Calculated properties

[rev-vdW-DF2] HfO2(-111) (monoclinic, hydroxylated, terminal OH 2.3/nm², bridging OH 2.3/nm²), band of the C-C stretch of CH bonded to two C and Ru (mixed with the bend of CH bonded to two C and Ru; 3 modes per cell) at the reacting site after the step O-H* + Ru(EtCp)(dmpd) → O-Ru(EtCp)* + Hdmpd (dmpd = 2,4-dimethylpentadienyl), 1.3 nm² supercell (remark: such values missed their lab check in r2SCAN+rVV10; the product may have lower forms): intensity-weighted mean harmonic frequency = 1362 1/cm
[RPBE//rev-vdW-DF2] the reaction CH3CH2I* → CH2CH2I* + H* on Ru(0001) precovered with 11.8 F per nm², 1.02 nm² cell (remark: not checked against measurements): ΔrE for separately adsorbed species = 2.50 eV
[r²SCAN] Pd (Fm-3m), Ar trapped at a vacancy, Ar next to 12 Pd (remark: run without spin, though r2SCAN would give the crystal moments; rough, from a coarse k-mesh): Ω_rel = 8.7 Å³
[DD-RSH-CAM] ordered In0.25Al0.75P (P-43m), W_i defect, ordered alloy (remark: a lower state may be missing; spin-orbit coupling matters here, and is left out; less sure for a partly filled d or f shell; this method missed its lab check): (+3/+2) defect level above the top of the valence band = 0.35 eV, (+3/+2) defect level below the bottom of the conduction band = 2.20 eV, (+2/+1) defect level above the top of the valence band = 0.88 eV, (+2/+1) defect level below the bottom of the conduction band = 1.67 eV, (+1/0) defect level above the top of the valence band = 1.42 eV, donor ionization energy (+1/0) = 1.13 eV
[r²SCAN] La,H-codoped polar orthorhombic Hf0.5Zr0.5O2 (Pca2₁) with La on 3.12% of cation sites and H on 1.56% of anion sites, fully relaxed, one Zr16Hf15LaO63H special quasirandom structure (SQS), single-domain, x_1 along the long axis and x_3 along P, with P referenced to fluorite (remark: not checked against measurements): stiffness matrix element C11 = 353 GPa, stiffness matrix element C22 = 390 GPa, stiffness matrix element C33 = 381 GPa, stiffness matrix element C23 = 128 GPa, stiffness matrix element C13 = 104 GPa, stiffness matrix element C12 = 137 GPa
[r²SCAN] β-silicon nitride, Hf_Si-Ge_Si pair, charge -2, atom: N with 1 Si at 1.65 Å, 1 Hf at 1.92 Å and 1 Ge at 1.93 Å, 1.8 Å from the defect: ground-state Bader charge of N = -1.88 e, Δq_Bader(N) relative to the pristine bulk = 0.45 e
[transition-state theory with Eckart tunneling on ωB97M-V//ωB97X-D3(BJ)] vapor-phase protonolysis (η⁵-C5H5)Ta(CO)4 + N2H4 → Ta(NH2NH)(CO)4 + CpH (remark: this method missed its lab check on rates): log10 P_rxn (per collision, T = 100 °C, high-pressure limit) = -25.4, log10 P_rxn (per collision, T = 200 °C, high-pressure limit) = -21.3, log10 P_rxn (per collision, T = 300 °C, high-pressure limit) = -18.7, log10 P_rxn (per collision, T = 400 °C, high-pressure limit) = -16.7
[HSE06] alpha-aluminum oxide, Sc_Al defect, spin magnetic moments of 1 and 0 μB in charge states +1 and 0, respectively (remark: from an extrapolated curve; such barriers missed their lab check, and real ones can be far lower): ΔEb for hole capture, q = 0 (classical, from potential energy curves along the configuration coordinate) = 0.25 eV, Eb (Marcus), hole capture, q = 0 = 0.28 eV
[DD-r2SCAN] monoclinic zirconium dioxide, Va_Zr-Ta_Zr pair, most favourable atomic arrangement for each defect charge (remark: not checked against measurements): algebraically smallest eigenvalue of Pij, the elastic dipole tensor, in the -3 charge state with EF at the valence-band edge (positive if the crystal expands) = -2.2 eV, intermediate principal double-force moment of the defect (elastic dipole, positive = expansive), charge -3, Fermi level at the top of the valence band = -0.3 eV, largest eigenvalue of the defect force-dipole tensor at charge -3, with the Fermi level at the valence band edge (positive when the defect expands the lattice) = 13.1 eV
[r2SCAN+rVV10] isolated slab with 6 metal-atom layers built from bulk ferroelectric Pca21 ZrO2 in the (100) orientation, polar axis along c, 1×2 cell, no passivation, 2 Zr replaced by In with 1 vacant O site(s) per 51 Å² cell, dopants in the middle layers (remark: not checked against measurements; the doped film is only metastable): mean Δ bond vector, doped vs undoped, cation layer 1 from the surface, symmetrized over both faces = 0.18 Å, mean Δ bond vector, doped vs undoped, cation layer 2 from the surface, symmetrized over both faces = 0.22 Å, mean Δ bond vector, doped vs undoped, cation layer 3 from the surface, symmetrized over both faces = 0.22 Å
[r2SCAN+rVV10] 4-atom Zn cluster on θ-TaN(0001) with a full layer of NH in the sites of the next N, most stable cluster geometry obtained, surface reaction not included (remark: this method missed its lab check; a larger cell may hold a lower, longer shape; the program warned about an electronic state; the slab's magnetism may be an artefact; an idealized termination): cluster binding energy per atom vs. separated adatoms on the surface (positive = bound) = 0.42 eV, formation energy per atom relative to the bulk metal = 1.06 eV, average binding energy per atom of the supported cluster, free-atom reference (positive = bound) = 0.63 eV
[HSE06 on r2SCAN geometries] amorphous InGaZnO_x (In/Ga/Zn molar ratio 2/1/3), H atom (neighbours Zn at 1.63 Å (which has 3 O), Zn at 1.66 Å (4 O); nearest O at 2.44 and 2.51 Å) at interstitial H (charge -1; as H on metal; nearest metals Zn at 1.6 Å, Zn at 1.7 Å, Zn at 2.8 Å, Zn at 2.8 Å and Ga at 3.0 Å) (remark: such values missed their lab check, which had only other elements; a learned potential made the glass; usually not the lowest form at this charge): ²H quadrupole coupling C_Q (eQV_zz/h) = 0.064 MHz, electric-field-gradient (EFG) asymmetry η = 0.49
[HSE06-D3(BJ)//r2SCAN+rVV10] H-terminated Ge(110) (one H per surface Ge atom), etch step (*Ge)(*GeH)2Ge• + SF4(g) → (*Ge)(*GeH)2GeF + SF3(g) (the dangling bond taking F from SF4), 1.36 nm² supercell (remark: not checked against measurements): initial-state adsorption energy Ead (negative for binding) = -0.30 eV
[transition-state theory on r2SCAN+rVV10] vitreous GeSe2, reaction Se-Se + CH3OH → Se-OCH3 + H-Se of one molecule with one Se-Se bond, at one 2.38 Å bond picked for a low transition state, with the attacked Se bonded to 1 Ge and 1 Se, and the leaving Se to 1 Ge and 1 Se at an angle of 96° to the bond (remark: not checked against measurements; a learned potential made the glass; may be several orders of magnitude too high; a higher saddle may lie on the way; counted from a lower form of the glass; no tunnelling or back reaction): lg r at 25 °C (reaction frequency r per bond in s⁻¹, gas uptake equilibrated at 1 bar) = -20.1
[optB88-vdW on rev-vdW-DF2 geometries] pristine (111) facet of Ag, ordered monolayer of the phosphonic acid C6H2F5O3P (R-PO(OH)2 → RPO3H* + ½ H2, R = pentafluorophenyl) (remark: not checked against measurements; a small difference, which magnifies errors): ΔE_rxn per additional molecule for a coverage change from 2.78 to 3.47 nm⁻² (exothermic if negative) = -2.5 eV, ΔE_rxn per additional molecule for a coverage change from 3.47 to 3.97 nm⁻² (exothermic if negative) = -2.0 eV
[r2SCAN+rVV10] initially clean GaAs(110) after adsorption of 4.4 F atoms per nm², surface unit cell of 1.35 nm² (remark: a rebuilt layer, which a real surface needn't reach; from a provisional projection): ⟨ICOHP⟩ of intact Ga–As back bonds, before modification, surface Ga sites taking up 2 added F = -5.43 eV, final-state average ICOHP of the unbroken back bonds to As of surface Ga atoms having 2 added F neighbours = -5.39 eV